Computed values

At the r2SCAN+rVV10 level, WTeSe (C2/m) (at 600 K) shows a wavenumber below which modes carry 50% of the heat in a polycrystal with 100 nm grains of 58 1/cm and a wavenumber below which modes carry 90% of the heat in a polycrystal with 100 nm grains of 113 1/cm.

At the r²SCAN level, orthorhombic Sm2SnS5 (Pbam) shows a maximum phonon wavenumber of 343 1/cm, a highest Γ-point LO phonon wavenumber of 343 1/cm, an average phonon wavenumber of 192 1/cm, a θD (from mean phonon frequency) of 367 K, a max. phononic bandgap width of 0 1/cm and a vibrational zero-point energy of 35.6 meV atom⁻¹.